DFT results

r2SCAN predicts that tetragonal Ir₅Rh₄ (space group #139) has a B0 of 337 GPa.